Calculated properties

the TiPtSi2 (010) surface (space group Pmn21) (film thickness 11.1 Å) was studied in r²SCAN, where its density of states within about 0.2 eV of the Fermi level equals 0.682 states/eV per atom.
Within MS0, Zn incorporated on the Pt sublattice (Zn_Pt) in La2ScPt2 (space group P4/mbm) (1 of 12 replaced) is found to have a density of states within about 0.4 eV of the Fermi level of 0.995 states/eV per atom.
A neutral Cr vacancy (V_Cr) in CrCu7 (space group Fm-3m) (Cu-rich case, periodic cell with 32 atoms) was studied in optPBE-vdW, where its formation energy equals 1.11 eV.
Within PET-OMat-S (machine-learned potential), a neutral Al vacancy (V_Al) in TiNbCo5Al (space group P4/mmm) (32 atoms per supercell, pure elements as reference) is found to have a formation energy of 2.71 eV.
Within GGA-PBEsol, Mn2Pd3 (space group I4/mmm) (remark: not the ground state) is found to have a density of states within about 0.4 eV of the Fermi level of 0.586 states/eV per atom, a spin polarisation near the Fermi level of -7.20 % and a largest spin moment on one atom of 3.890 μB. In experiments on Mn2Pd3 (phase not stated), the ordered moment is 4.3 μB (for Mn, neutron diffraction).
Neutral Xe in an interstitial position (Xe_i) in Cu2HfSSe2 (space group P-1) (24 atoms per supercell, pure elements as reference) was studied in r²SCAN, where its formation energy equals 6.67 eV.
Within GGA-PBEsol, W incorporated on the Mo sublattice (W_Mo) in MoPt2 (space group Cmcm) (1 of 12 replaced) is found to have a density of states within about 0.4 eV of the Fermi level of 0.570 states/eV per atom.
Nb2RhAl3 (space group P63/mmc) was studied in MS1 (remark: doubtful: the average over energy may be far from the value at the Fermi level itself, and can even change the other way), where its density of states within about 0.4 eV of the Fermi level equals 0.548 states/eV per atom.
the Rb2RhCo2S4 (110) surface (space group Fmmm) (film thickness 7.4 Å) was studied in r²SCAN+rVV10 (remark: doubtful: it includes the strain energy of another functional's geometry), where its surface energy equals 0.97 J/m2.
A neutral vanadium-on-Ni antisite defect in V2NiCu (space group P4/mmm) (36 atoms per supercell, pure elements as reference) was studied in MACE-MPA-0 (machine-learned potential), where its formation energy equals 0.63 eV.
Neutral C in an interstitial position (C_i) in Mg2Rh2Si (space group P4/mbm) (supercell size: 40 atoms) was studied in optB88-vdW, where its density of states within about 0.4 eV of the Fermi level equals 0.315 states/eV per atom.
Within HSE, the InGa4AsSb4 (010) surface (space group Cm) (film thickness 6.5 Å) is found to have a calculated band gap of 0.60 eV.